compound & system & method & remark & tensile surface stress along the 7.86 Å in-plane lattice vector (compression negative) [N/m] & tension-positive surface stress at right angles to the cell's 7.86 Å side [N/m] & absolute in-plane shear surface stress parallel to the 7.86 Å cell edge [N/m] \\
\hline
free-standing (10$\bar{1}$0) La$_2$O$_3$ slab (hexagonal, P-3m1) comprising 4 cation layers & indices based on a 3.9 × 3.9 × 6.1 Å unit cell, 2×1 supercell, coverage of 2 HF per 48 Å² on each side & r2SCAN+rVV10 & not checked against measurements & 1.89 & -0.36 & 0.00 \\